Computed values

Calculations on cubic ordered MgS₀.₂₅Se₀.₇₅ [Pm3̄m, cubic] (-1% uniaxial strain along [001]) with DD-r²SCANH yield a computed band gap E_g of 3.40 eV.

Calculations on monoclinic CdCu₂SiSe₃Te [Cm, monoclinic] with HSE06 yield a computed band gap E_g of 1.39 eV.